When HF attack on a TiF₃-OTi(OH)₃ cluster representing TiO₂ with Ti–O bond rupture in aqueous medium (3 additional explicit water molecules, 1 M etchant, pathway in which the metal first binds the incoming group) is calculated with ωB97M-V/SMD//B3LYP-D4 (remark: this method missed its lab check; the metal has fewer neighbors than in many solids, so may react far more easily than its film; the metal may hold too few waters; ωB97M-V's barriers on metals are below measured ones; forms with a further bridge, which can be much lower, were left out), the in vacuo electronic energy contribution to the free energy of activation at 25 °C is 7.7 kJ mol⁻¹, the solvation contribution to the Gibbs free energy of activation (implicit solvent, 25 °C) is 47.9 kJ mol⁻¹, the zero-point energy contribution to the Gibbs free energy of activation at 25 °C is -3.2 kJ mol⁻¹, the thermal enthalpy contribution to ΔG‡ at 25 °C is -2.8 kJ mol⁻¹ and the −TΔ‡S (25 °C) is 5.0 kJ mol⁻¹.
When the cleavage of the Si-C bond of SiF₃-C₆H₅ by water in aqueous solution, with SiF₃-C₆H₅ as a cluster model of a low-k film as made or after a plasma (associative route in pure H₂O, 3 explicit waters in addition to the reactants) is calculated with ωB97M-V/SMD//B3LYP-D4 (remark: this method missed its lab check), the in vacuo electronic energy contribution to the free energy of activation at 25 °C is 134.7 kJ mol⁻¹, the solvation contribution to the Gibbs free energy of activation (implicit solvent, 25 °C) is -50.2 kJ mol⁻¹, the zero-point energy contribution to the Gibbs free energy of activation at 25 °C is -7.6 kJ mol⁻¹, the thermal enthalpy contribution to ΔG‡ at 25 °C is 0.1 kJ mol⁻¹ and the −TΔ‡S (25 °C) is 44.3 kJ mol⁻¹.
When aqueous H₂O₂/HCl oxidation of the edge SiH₂-Si bond on an H-terminated Si10 cage representing Si(100) (3 extra waters included explicitly, relative to the preassociated etchant at 1 M, single-step oxidation path) is calculated with ωB97M-V/SMD//B3LYP-D4 (remark: this method missed its lab check), the in vacuo electronic energy contribution to the free energy of activation at 25 °C is 113.1 kJ mol⁻¹, the solvation contribution to the Gibbs free energy of activation (implicit solvent, 25 °C) is -36.8 kJ mol⁻¹, the zero-point energy contribution to the Gibbs free energy of activation at 25 °C is -1.8 kJ mol⁻¹, the thermal enthalpy contribution to ΔG‡ at 25 °C is 0.5 kJ mol⁻¹ and the −TΔ‡S (25 °C) is 55.5 kJ mol⁻¹.
We ran ωB97M-V/SMD//B3LYP-D4 on the reaction SiF₃-OZr(OH)₃ + H₃PO₄ (aqueous Si–O cleavage, Zr silicate cluster model) (associative pathway, 3 additional explicit waters, etchant concentration 1 mol/L) (remark: this method missed its lab check; rough, as its top isn't a saddle; the metal has fewer neighbors than in many solids, so may react far more easily than its film; the metal may hold too few waters; forms with a further bridge, which can be much lower, were left out) and found that its in vacuo electronic energy contribution to the free energy of activation at 25 °C is -56.1 kJ mol⁻¹, its solvation contribution to the Gibbs free energy of activation (implicit solvent, 25 °C) is 115.5 kJ mol⁻¹, its zero-point energy contribution to the Gibbs free energy of activation at 25 °C is -2.9 kJ mol⁻¹, its thermal enthalpy contribution to ΔG‡ at 25 °C is 1.5 kJ mol⁻¹ and its −TΔ‡S (25 °C) is -2.2 kJ mol⁻¹.
When oxidative attack by aqueous peroxyacetic acid on the Ge–H bond of the Ge model cluster Ge(GeH₃)F₂-H (multistep oxidation in 1 M etchant with 3 extra explicit solvent waters) is calculated with ωB97M-V/SMD//B3LYP-D4 (remark: this method missed its lab check; probably too high, as this functional overestimates saddles with a long O-O bond; ωB97M-V's barriers for Ge and SiGe are far above those from measured etch rates), the in vacuo electronic energy contribution to the free energy of activation at 25 °C is 62.8 kJ mol⁻¹, the solvation contribution to the Gibbs free energy of activation (implicit solvent, 25 °C) is 12.3 kJ mol⁻¹, the zero-point energy contribution to the Gibbs free energy of activation at 25 °C is -1.5 kJ mol⁻¹, the thermal enthalpy contribution to ΔG‡ at 25 °C is 0.2 kJ mol⁻¹ and the −TΔ‡S (25 °C) is 53.0 kJ mol⁻¹.
When HF attack on a SiF₃-OSi(OH)₃ cluster representing SiO₂ with Si–O bond rupture in aqueous medium (associative pathway, 6 additional explicit waters, etchant concentration 1 mol/L) is calculated with ωB97M-V/SMD//B3LYP-D4 (remark: this method missed its lab check), the in vacuo electronic energy contribution to the free energy of activation at 25 °C is 62.8 kJ mol⁻¹, the solvation contribution to the Gibbs free energy of activation (implicit solvent, 25 °C) is -32.6 kJ mol⁻¹, the zero-point energy contribution to the Gibbs free energy of activation at 25 °C is -3.3 kJ mol⁻¹, the thermal enthalpy contribution to ΔG‡ at 25 °C is 0.0 kJ mol⁻¹ and the −TΔ‡S (25 °C) is -1.7 kJ mol⁻¹.
When the aqueous cleavage of the Sn-N bond of SnF3-NHSn(OH)3 (a cluster model of the oxidised surface of a nitride of Sn) by H3PO4 (3 further explicit waters, etchant at 1 mol/L, a path on which the metal first binds the new group) is calculated with ωB97M-V/SMD//B3LYP-D4 (remark: this method missed its lab check; the metal has fewer neighbors than in many solids, so may react far more easily than its film; the metal may hold too few waters; ωB97M-V's barriers on metals are below measured ones; forms with a further bridge, which can be much lower, were left out), the in vacuo electronic energy contribution to the free energy of activation at 25 °C is 67.3 kJ mol⁻¹, the solvation contribution to the Gibbs free energy of activation (implicit solvent, 25 °C) is 12.8 kJ mol⁻¹, the zero-point energy contribution to the Gibbs free energy of activation at 25 °C is 2.9 kJ mol⁻¹, the thermal enthalpy contribution to ΔG‡ at 25 °C is -2.8 kJ mol⁻¹ and the −TΔ‡S (25 °C) is 7.2 kJ mol⁻¹.
When the aqueous oxidation of the Si-Ge bond of Si(OH)2-Ge on an edge of a ten-atom cage cut from silicon and capped with H, as on a (100) face, with Si elsewhere (a cluster model of SiGe) by HO2⁻ (3 further explicit waters, etchant at 1 mol/L, multistep oxidation) is calculated with ωB97M-V/SMD//B3LYP-D4 (remark: this method missed its lab check; ωB97M-V's barriers for Ge and SiGe are far above those from measured etch rates), the in vacuo electronic energy contribution to the free energy of activation at 25 °C is 18.2 kJ mol⁻¹, the solvation contribution to the Gibbs free energy of activation (implicit solvent, 25 °C) is 22.9 kJ mol⁻¹, the zero-point energy contribution to the Gibbs free energy of activation at 25 °C is -2.6 kJ mol⁻¹, the thermal enthalpy contribution to ΔG‡ at 25 °C is -1.9 kJ mol⁻¹ and the −TΔ‡S (25 °C) is 3.9 kJ mol⁻¹.
We ran ωB97M-V/SMD//B3LYP-D4 on the oxidative attack of aqueous ClO⁻ on the Ge–Si bond of the GeH(SiH₃)(OH)–SiH₃ cluster model of SiGe (multistep oxidation in 1 M etchant with 3 extra explicit solvent waters) (remark: this method missed its lab check; only the oxidant's O transfer was searched, and its Cl transfer may be much faster; ωB97M-V's barriers for Ge and SiGe are far above those from measured etch rates) and found that its in vacuo electronic energy contribution to the free energy of activation at 25 °C is -98.3 kJ mol⁻¹, its solvation contribution to the Gibbs free energy of activation (implicit solvent, 25 °C) is 69.7 kJ mol⁻¹, its zero-point energy contribution to the Gibbs free energy of activation at 25 °C is 12.6 kJ mol⁻¹, its thermal enthalpy contribution to ΔG‡ at 25 °C is -4.1 kJ mol⁻¹ and its −TΔ‡S (25 °C) is 65.0 kJ mol⁻¹.
We ran ωB97M-V/SMD//B3LYP-D4 on the oxidation of the Si-C linkage of Si(OH)₂F-CH₂SiH₃ (a SiC or SiCO cluster model) by H₂O₂ and F⁻ anion in aqueous solution (1 mol dm⁻³ preassociated etchant, 3 further water molecules treated explicitly, oxidation in more than one elementary step) (remark: this method missed its lab check; probably too high, as this functional overestimates saddles with a long O-O bond) and found that its in vacuo electronic energy contribution to the free energy of activation at 25 °C is 39.5 kJ mol⁻¹, its solvation contribution to the Gibbs free energy of activation (implicit solvent, 25 °C) is 50.4 kJ mol⁻¹, its zero-point energy contribution to the Gibbs free energy of activation at 25 °C is -2.8 kJ mol⁻¹, its thermal enthalpy contribution to ΔG‡ at 25 °C is -0.5 kJ mol⁻¹ and its −TΔ‡S (25 °C) is 54.9 kJ mol⁻¹.
When Ge-O bond breaking by OH⁻(aq) in GeO₂ modeled as a Ge(OGeH₃)(OH)₂-OGeH₃ cluster (associative pathway, 3 additional explicit waters, etchant concentration 1 mol/L) is calculated with ωB97M-V/SMD//B3LYP-D4 (remark: this method missed its lab check), the in vacuo electronic energy contribution to the free energy of activation at 25 °C is 62.4 kJ mol⁻¹, the solvation contribution to the Gibbs free energy of activation (implicit solvent, 25 °C) is -17.2 kJ mol⁻¹, the zero-point energy contribution to the Gibbs free energy of activation at 25 °C is -6.1 kJ mol⁻¹, the thermal enthalpy contribution to ΔG‡ at 25 °C is -0.7 kJ mol⁻¹ and the −TΔ‡S (25 °C) is 0.0 kJ mol⁻¹.
We ran ωB97M-V/SMD//B3LYP-D4 on the Ge-Ge bond oxidation of GeH(GeH₃)₂-GeH₃ (germanium cluster model) by peracetic acid with HF in aqueous solution (3 extra waters included explicitly, relative to the preassociated etchant at 1 M, single-step oxidation path) (remark: this method missed its lab check; B3LYP-D4 and ωB97M-V disagree, so the saddle may be misplaced; probably too high, as this functional overestimates saddles with a long O-O bond; ωB97M-V's barriers for Ge and SiGe are far above those from measured etch rates) and found that its in vacuo electronic energy contribution to the free energy of activation at 25 °C is 132.9 kJ mol⁻¹, its solvation contribution to the Gibbs free energy of activation (implicit solvent, 25 °C) is -31.3 kJ mol⁻¹, its zero-point energy contribution to the Gibbs free energy of activation at 25 °C is -3.4 kJ mol⁻¹, its thermal enthalpy contribution to ΔG‡ at 25 °C is 6.9 kJ mol⁻¹ and its −TΔ‡S (25 °C) is 41.4 kJ mol⁻¹.